Within r2SCAN+D3(BJ), rhombohedral In2SSe2 in R-3m is found to have a calculated minimum direct band gap of 0.950 eV.
Within r2SCAN+rVV10, rhombohedral CaZnAsI in R-3m is found to have a calculated minimum direct band gap of 1.012 eV.